Task: estimate the PET-OMat-S+D3(BJ) (machine-learned potential) result for rhombohedral ZnCl2 (space group R-3m).
Answer: energy relative to the Pna21 structure 28.34 meV/atom

Q: What does PW91 give for rhombohedral Ta2Nb3N5 (space group R-3m) (at 20 GPa)?
A: The density of states within about 0.2 eV of the Fermi level is 0.429 states/eV per atom.

Q: What does vdW-DF2 give for a free-standing 2D crystal of SnO2?
A: The electron affinity is 6.79 eV.

Task: estimate the PBE+D3(BJ) result for rhombohedral In2PBr (space group R3m).
Answer: hole mass (harmonic mean over directions) 0.692 m_e, shear modulus (Hill average) 8.73 GPa, Young's modulus (Hill average) 23.08 GPa, elastic constant C11 51.68 GPa and elastic constant C12 21.79 GPa

Task: estimate the PBE result for α-Pb3V2O8 (space group C2).
Answer: energy of formation -1.91 eV per atom
Measurements on Pb3V2O8 (P21/c) find a formation enthalpy of -567.7 kcal/mol (powder, 298.15 K, from the elements, solution calorimetry).

Q: What does PBE give for zincblende SiC?
A: The bulk modulus is 213 GPa.
Experiment gives SiC (F-43m) a bulk modulus of 220 GPa (β).

Task: estimate the r2SCAN result for monoclinic InAlO3 (space group C2/m).
Answer: mean electron mass 0.29 electron masses

Task: estimate the PBE+D3(BJ) result for W2MoReSe8 (space group Pm) (-1.2% uniaxial strain along [100]).
Answer: density of states within about 0.4 eV of the Fermi level 0.296 states/eV per atom, energy relative to the unstrained cell 1.742 meV/atom and uniaxial stress, positive in tension -2.213 GPa

Q: What does SevenNet-l3i5 (machine-learned potential) give for monoclinic Pb3ZrNb2O9 (space group Pm)?
A: The lowest optical phonon at the zone centre (negative if imaginary) is 11.75 cm⁻¹.

Task: estimate the r2SCAN+D3(BJ) result for SnGe3 (space group P3m1).
Answer: density of states within about 0.2 eV of the Fermi level 0.045 states/eV per atom

Q: What does SCAN give for GeSi5N8 (space group R-3m) (-3% biaxial strain in the (0001) plane, other dimensions held)?
A: The calculated band gap is 3.27 eV.

Q: What does PBEsol give for rhombohedral IrCoSi4 (space group R-3m) (at 1.5 GPa)?
A: The volume is 13.7 Å³ per atom.